Calculated properties

r2SCAN predicts that tetragonal In₄AuLa₅ in #123 has an EFG V_zz (Au) of 5.29 ×10²¹ V/m², a η_Q(Au) of 0.00, an absolute value of the nuclear quadrupole coupling constant of gold of 69.9 MHz and a highest nuclear quadrupole resonance frequency of gold of 35.0 MHz.
r2SCAN predicts that tetragonal AuAgScY in #99 has an EFG V_zz (Au) of -10.4 ×10²¹ V/m², a η_Q(Au) of 0.00, an absolute value of the nuclear quadrupole coupling constant of gold of 137 MHz and a highest nuclear quadrupole resonance frequency of gold of 68.6 MHz.
r2SCAN gives cubic Ir₆Hf₂B in #225 an EFG V_zz (Ir) of -3.81 ×10²¹ V/m², a η_Q(Ir) of 0.00, an absolute value of the nuclear quadrupole coupling constant of iridium of 75.2 MHz and a highest nuclear quadrupole resonance frequency of iridium of 37.6 MHz.
r²SCAN+rVV10 predicts that orthorhombic HgYFrSe₃ in #63 has an EFG V_zz (Hg) of -18.7 ×10²¹ V/m² and a η_Q(Hg) of 0.26.
r2SCAN gives orthorhombic AuLa₂ in #36 an EFG V_zz (Au) of 18.4 ×10²¹ V/m², a η_Q(Au) of 0.53, an absolute value of the nuclear quadrupole coupling constant of gold of 243 MHz and a highest nuclear quadrupole resonance frequency of gold of 127 MHz.
r2SCAN gives Fr2Au2Tl in C2/c an EFG V_zz (Au) of 16.0 ×10²¹ V/m², a η_Q(Au) of 0.48, an absolute value of the nuclear quadrupole coupling constant of gold of 211 MHz and a highest nuclear quadrupole resonance frequency of gold of 110 MHz.
r2SCAN gives tetragonal MnNdSi in #129 an EFG V_zz (Mn) of -0.01 ×10²¹ V/m², an EFG V_zz (Si) of 0.67 ×10²¹ V/m² and a η_Q(Si) of 0.00.
r2SCAN gives orthorhombic In₃Au₂IrZr₂Hf in #38 an EFG V_zz (Au) of -2.67 ×10²¹ V/m², a η_Q(Au) of 0.65, an absolute value of the nuclear quadrupole coupling constant of gold of 35.3 MHz and a highest nuclear quadrupole resonance frequency of gold of 18.8 MHz.
r2SCAN gives MgZrPt in Pnma an EFG V_zz (Pt) of 18.2 ×10²¹ V/m² and a η_Q(Pt) of 1.
r2SCAN gives tetragonal OsGaO₄ in #109 an EFG V_zz (Os) of -9.96 ×10²¹ V/m² and a η_Q(Os) of 0.80.
r²SCAN+rVV10 predicts that orthorhombic SnInAuSe₃ in #63 has an EFG V_zz (Au) of -35.9 ×10²¹ V/m², a η_Q(Au) of 0.10, an absolute value of the nuclear quadrupole coupling constant of gold of 475 MHz and a highest nuclear quadrupole resonance frequency of gold of 238 MHz.
r2SCAN gives hexagonal Bi₂IrSc₆ in #189 an EFG V_zz (Ir) of 20.7 ×10²¹ V/m², a η_Q(Ir) of 0.00, an absolute value of the nuclear quadrupole coupling constant of iridium of 408 MHz, a highest nuclear quadrupole resonance frequency of iridium of 204 MHz and an EFG V_zz (Bi) of -1.03 ×10²¹ V/m².
r²SCAN+rVV10 gives tetragonal C₈H₁₆HgMnN₁₂S₈ in #82 an EFG V_zz (Hg) of 12.1 ×10²¹ V/m², a η_Q(Hg) of 0.00, an absolute value of the nuclear quadrupole coupling constant of mercury of 113 MHz and a highest nuclear quadrupole resonance frequency of mercury of 56.7 MHz.
r2SCAN predicts that orthorhombic In₂Ir₂B in #71 has an EFG V_zz (Ir) of -21.2 ×10²¹ V/m², a η_Q(Ir) of 0.34, an absolute value of the nuclear quadrupole coupling constant of iridium of 418 MHz and a highest nuclear quadrupole resonance frequency of iridium of 213 MHz.
r²SCAN+rVV10 predicts that trigonal Hg₂KCsSb₂ in #164 has an EFG V_zz (Hg) of 46.1 ×10²¹ V/m², a η_Q(Hg) of 0.00, an absolute value of the nuclear quadrupole coupling constant of mercury of 431 MHz and a highest nuclear quadrupole resonance frequency of mercury of 216 MHz.
r2SCAN predicts that orthorhombic Au₄AgPt in #65 has an EFG V_zz (Pt) of -4.05 ×10²¹ V/m² and a η_Q(Pt) of 0.17.
r2SCAN predicts that tetragonal Al₃Zn₄AuLa₂ in #115 has an EFG V_zz (Au) of -4.37 ×10²¹ V/m² and a η_Q(Au) of 0.00.
r2SCAN gives Sr5In2Ga in Pbam an EFG V_zz (In) of -12.2 ×10²¹ V/m², a η_Q(In) of 0.23, an absolute value of the nuclear quadrupole coupling constant of indium of 228 MHz, a highest nuclear quadrupole resonance frequency of indium of 37.9 MHz, an EFG V_zz (Ga) of -5.67 ×10²¹ V/m² and a η_Q(Ga) of 0.76.
r2SCAN predicts that orthorhombic AuRhNiTi in #47 has an EFG V_zz (Au) of 10.8 ×10²¹ V/m² and a η_Q(Au) of 0.23.
r2SCAN predicts that trigonal Pt₂IrMg₇ in #156 has an EFG V_zz (Ir) of 1.59 ×10²¹ V/m², a η_Q(Ir) of 0.00, an absolute value of the nuclear quadrupole coupling constant of iridium of 31.5 MHz and a highest nuclear quadrupole resonance frequency of iridium of 15.7 MHz.
r2SCAN gives orthorhombic IrRhLa₂Ge₂ in #26 an EFG V_zz (Ir) of 25.6 ×10²¹ V/m², a η_Q(Ir) of 0.09, an absolute value of the nuclear quadrupole coupling constant of iridium of 506 MHz and a highest nuclear quadrupole resonance frequency of iridium of 253 MHz.
r2SCAN gives orthorhombic AuNiBa₂ in #38 an EFG V_zz (Au) of 20.4 ×10²¹ V/m² and a η_Q(Au) of 0.88.
r2SCAN predicts that tetragonal AuPdBa₂ in #123 has an EFG V_zz (Au) of -2.71 ×10²¹ V/m², a η_Q(Au) of 0.00, an absolute value of the nuclear quadrupole coupling constant of gold of 35.8 MHz and a highest nuclear quadrupole resonance frequency of gold of 17.9 MHz.
r2SCAN gives monoclinic AuMnSb₂ in #6 an EFG V_zz (Au) of -2.97 ×10²¹ V/m² and a η_Q(Au) of 0.17.
r2SCAN gives monoclinic Zn₂Pt₂Ti in #12 an EFG V_zz (Pt) of -5.59 ×10²¹ V/m² and a η_Q(Pt) of 0.63.
r2SCAN predicts that tetragonal AuFeSc₂ in #123 has an EFG V_zz (Au) of -18.2 ×10²¹ V/m², a η_Q(Au) of 0.00, an absolute value of the nuclear quadrupole coupling constant of gold of 241 MHz and a highest nuclear quadrupole resonance frequency of gold of 120 MHz.
r²SCAN+rVV10 gives orthorhombic IrOF₂ in #29 an EFG V_zz (Ir) of -11.1 ×10²¹ V/m², a η_Q(Ir) of 0.70, an absolute value of the nuclear quadrupole coupling constant of iridium of 219 MHz and a highest nuclear quadrupole resonance frequency of iridium of 118 MHz.
r2SCAN predicts that orthorhombic IrTiZr in #62 has an EFG V_zz (Ir) of 21.2 ×10²¹ V/m², a η_Q(Ir) of 0.09, an absolute value of the nuclear quadrupole coupling constant of iridium of 419 MHz and a highest nuclear quadrupole resonance frequency of iridium of 210 MHz.
r2SCAN predicts that tetragonal PtIrYGe₂ in #129 has an EFG V_zz (Pt) of -4.61 ×10²¹ V/m² and a η_Q(Pt) of 0.00.
r2SCAN predicts that Pd2IrO6 in Pnnm has an EFG V_zz (Ir) of -20.0 ×10²¹ V/m², a η_Q(Ir) of 0.53, an absolute value of the nuclear quadrupole coupling constant of iridium of 394 MHz and a highest nuclear quadrupole resonance frequency of iridium of 206 MHz.
r²SCAN+rVV10 predicts that HgCdTe2 in P-4m2 has an EFG V_zz (Hg) of -0.26 ×10²¹ V/m², a η_Q(Hg) of 0.00, an absolute value of the nuclear quadrupole coupling constant of mercury of 2.41 MHz and a highest nuclear quadrupole resonance frequency of mercury of 1.21 MHz.
r2SCAN gives trigonal Ga₂Pt₂PdSr in #164 an EFG V_zz (Pd) of 0.35 ×10²¹ V/m².